DFT results

When Sn3SeS2 (P21/c) (gap: HSE06, wavelength: 1550, thickness: 500) is calculated with r2SCAN with independent particles and HSE06's gap, at 1550 nm, the refractive index n at 1550 nm (below the direct band gap) is 3.50 and the birefringence Δn at 1550 nm for a photon energy below the direct gap is 0.135.

When orthorhombic silver metaphosphate (P2_12_12_1, #19) (gap: HSE06, wavelength: 1550, thickness: 500) is calculated with r2SCAN+rVV10 with independent particles and HSE06's gap, at 1550 nm, the refractive index n at 1550 nm (below the direct band gap) is 1.76 and the birefringence Δn at 1550 nm for a photon energy below the direct gap is 0.018.

We ran r2SCAN with independent particles and G0W0's gap, at 1550 nm on Zr2Se3S (R-3m) (gap: G0W0, wavelength: 1550, thickness: 500) and found that its refractive index n at 1550 nm (below the direct band gap) is 3.15 and its birefringence Δn at 1550 nm for a photon energy below the direct gap is 0.132.